* monoclinic Nb1 P4 Ta1 in Cm, No. 8: PET-OMat-S (machine-learned potential) formation energy -0.63 eV/atom
* In2S3 in R-3c: DFT-LDA (remark: doubtful: it includes the strain energy of another functional's geometry) formation energy -0.70 eV/atom; vs lab value: In2S3 (I41/amd): formation enthalpy = -356 kJ/mol, or -0.738 eV/atom